Computed values

Calculations on the aqueous [Ru(C$_6$H$_{15}$NO$_3$)(H$_2$O)$_3$]³⁺ ion (octahedral, doublet, ligand bound by 2 alcohol OH and 1 amine N, protonated at alcohol O and coordinated alcohol O ×2; ligand, in any protonation state: triethanolamine) with ωB97M-V/SMD//B3LYP-D4 with no outer waters yield a lowest Wiberg bond order from Ru to the ligand's alcohol OH of 0.42, a highest Wiberg bond order from Ru to the ligand's alcohol OH of 0.44, a Wiberg bond order of the Ru–N(amine) bond of 0.47, a lowest Ru–O(H2O) WBI of 0.28 and a highest Wiberg bond index (WBI) between Ru and a coordinated water molecule of 0.40.